First-principles data

At the r2SCAN+rVV10 on rescaled rev-vdW-DF2 geometries level, Si at a subsurface interstitial site of Al-terminated Al3Ta(110) (1.4 Si atoms/nm², most stable site 2.15 to 5 Å deep) (remark: the same calculation in rev-vdW-DF2 missed its lab check on pure metals; metastable, as a structure with a displaced host atom lies over 1 eV lower) shows an absorption energy (Si taken from solid Si, negative if exothermic) of 3.33 eV.

At the r2SCAN+rVV10 on rescaled rev-vdW-DF2 geometries level, an interstitial F atom beneath the Cu(111) surface (2.0 F atoms/nm², most stable site 2.15 to 4.3 Å deep) (remark: the same calculation in rev-vdW-DF2 missed its lab check on pure metals) shows an absorption energy (F taken from gaseous HF minus ½ H2, negative if exothermic) of 2.83 eV and an energy relative to F on the surface of 3.33 eV.

At the RPBE on rescaled rev-vdW-DF2 geometries level, S at a subsurface interstitial site of Al-terminated RuAl(100) (1.4 S atoms/nm², most stable site up to 2.15 Å deep) (remark: the same calculation in rev-vdW-DF2 missed its lab check on pure metals; a host atom moved far off its site; metastable, as a structure with a displaced host atom lies over 1 eV lower) shows an absorption energy (S taken from gaseous H2S minus H2, negative if exothermic) of 2.77 eV and an energy relative to S on the surface of 4.20 eV.

According to rev-vdW-DF2, subsurface interstitial N under the Si-terminated NiSi2(111) surface (2.0 N atoms/nm², most stable site up to 2.58 Å deep) (remark: this method missed its lab check on pure metals; a whole plane shifted sideways, so it may depend on the slab's size) has an absorption energy (N taken from gaseous NH3 minus 3/2 H2, negative if exothermic) of 1.79 eV and an energy relative to N on the surface of 0.38 eV.

According to rev-vdW-DF2, subsurface interstitial B under the Ru/Si-terminated CsCl-type RuSi(110) surface (1.4 B atoms/nm², most stable site 2.15 to 4.3 Å deep) (remark: this method missed its lab check on pure metals) has an absorption energy (B taken from gaseous BH3 minus 3/2 H2, negative if exothermic) of 0.60 eV and an energy relative to B on the surface of 0.70 eV.

According to r2SCAN+rVV10 on rescaled rev-vdW-DF2 geometries, an interstitial H atom beneath the Ir(100) surface (1.7 H atoms/nm², most stable site up to 2.15 Å deep) (remark: the same calculation in rev-vdW-DF2 missed its lab check on pure metals; the real surface reconstructs, unlike this one) has an absorption energy (H taken from gaseous ½ H2, negative if exothermic) of 1.08 eV.

According to r2SCAN+rVV10 on rescaled rev-vdW-DF2 geometries, subsurface interstitial P under the Al-terminated γ-TiAl(110) surface (indices of the four-atom cell, 1.5 P atoms/nm², most stable site up to 2.15 Å deep) (remark: the same calculation in rev-vdW-DF2 missed its lab check on pure metals; the slab may have a lower magnetic state) has an absorption energy (P taken from gaseous PH3 minus 3/2 H2, negative if exothermic) of 0.38 eV and an energy relative to P on the surface of 1.83 eV.

According to rev-vdW-DF2, an interstitial C atom beneath the Rh(110) surface (1.6 C atoms/nm², most stable site 2.15 to 4.3 Å deep) (remark: this method missed its lab check on pure metals) has an absorption energy (C taken from gaseous CH4 minus 2 H2, negative if exothermic) of 2.12 eV and an energy relative to C on the surface of 1.00 eV.

At the rev-vdW-DF2 level, Si-terminated tetragonal MoSi2(112) with subsurface interstitial Cl (1.2 Cl atoms/nm², most stable site 2.15 to 4.3 Å deep) (remark: this method missed its lab check on pure metals; metastable, as a structure with a displaced host atom lies over 1 eV lower) shows an absorption energy (Cl taken from gaseous HCl minus ½ H2, negative if exothermic) of 7.38 eV and an energy relative to Cl on the surface of 8.90 eV.

According to RPBE on rescaled rev-vdW-DF2 geometries, H at a subsurface interstitial site of Sc-terminated ScSi(010) (axes c < a < b, 1.7 H atoms/nm², most stable site 2.15 to 4.3 Å deep) (remark: the same calculation in rev-vdW-DF2 missed its lab check on pure metals) has an absorption energy (H taken from gaseous ½ H2, negative if exothermic) of 0.01 eV and an energy relative to H on the surface of 0.24 eV.

At the r2SCAN+rVV10 on rescaled rev-vdW-DF2 geometries level, C absorbed interstitially just under the Al-terminated (001) surface of CuAl2 (θ phase) (1.4 C atoms/nm², most stable site 2.15 to 4.3 Å deep) (remark: the same calculation in rev-vdW-DF2 missed its lab check on pure metals) shows an absorption energy (C taken from gaseous CH4 minus 2 H2, negative if exothermic) of 2.69 eV and an energy relative to C on the surface of 0.50 eV.

According to BEEF-vdW on rescaled rev-vdW-DF2 geometries, subsurface F_i below the stepped Mo(321) surface (1.8 F atoms/nm², most stable site 2.15 to 4.3 Å deep) (remark: the same calculation in rev-vdW-DF2 missed its lab check on pure metals) has an absorption energy (F taken from gaseous HF minus ½ H2, negative if exothermic) of 4.14 eV and an energy relative to F on the surface of 6.06 eV.